First-principles data

Ag1 Ir3 Y4 (R-3m) by DFT-r2SCAN -> B0 120 GPa
B2 O8 Sr4 (P-1) by DFT-r2SCAN -> B0 62 GPa
Ge1 La2 Pt1 (P2_1/m) by DFT-r2SCAN -> B0 72 GPa
Rb2K2BeP2 (R-3m) by r2SCAN+rVV10 -> B0 19 GPa
La2Pd3Si3 (Pmmn) by DFT-r2SCAN -> B0 114 GPa
Cr2 Fe1 Ir1 O8 (Cmmm) by r2SCAN+U -> B0 220 GPa
Sc4Co (I41/amd) by DFT-r2SCAN -> B0 64 GPa
C18H12O14Yb2 (P-1) by r2SCAN+rVV10 -> B0 34 GPa